Calculated properties

RuRh4 (001) in I4/m, 5.7 Å slab
functional: DFT-LDA
calculated band gap E_g: 0.0 eV

ordered Zr0.5Ti0.5Zn2 in F-43m, Ni on the Zn site, 1 out of 16
functional: DFT (PBEsol)
average DOS within approximately ±0.4 eV of the Fermi level: 0.729 states/eV per atom
DOS spin polarization near E_F: -3.86 %
highest spin magnetic moment among all atomic sites: 1.213 Bohr magnetons

Sn3Si4C3 in P1
functional: hybrid DFT (HSE06)
average DOS within approximately ±0.4 eV of the Fermi level: 0.152 states/eV per atom

InCu3Ga4O8 in Pmm2, neutral Cu vacancy (site 1 of 3), 32-atom cell, from the pure elements
functional: PET-OMAD-S (machine-learned potential)
ΔE_f: 0.9 eV

Sc6IrSb2 (10-10) in P-62m, 13.2 Å slab
functional: DFT (PBEsol)
WF: 3.3 eV

Ta3AlC2 MAX phase, Hf on the Ta site (3-fold site), doped with 16.7% hafnium
functional: DFT (PBEsol)
average DOS within approximately ±0.4 eV of the Fermi level: 0.291 states/eV per atom

Mg3Pb3S4Se2 in C2
functional: r2SCAN50
calculated maximum gap around the Fermi energy: 3.724 eV
calculated E_gap (HOMO-LUMO): 3.724 eV

CaMg2P2O8 in P-3
functional: DFT (PBEsol)
remark: doubtful
m_h* (harmonic average over directions): 3.922 m_0

In2Al3P2As3 in Imm2
functional: DFT (PBEsol)
frequency of the lowest Γ-point optical mode (negative values denote imaginary frequencies): 43.39 cm-1

BaLaAu2Sn2 in P-3m1
functional: DFT (r2SCAN)
formation energy from the elements: -0.9 eV atom⁻¹

MgHg2ZnTe4 in P3m1, Ag substituting for Zn, 1 in 4
functional: hybrid DFT (HSE06)
remark: doubtful: it includes the strain energy of another functional's geometry
energy of substitution: 1.4 eV

RuCuZn2 in R-3m
functional: DFT (r2SCAN)
mean atomic volume: 13 Å³ per atom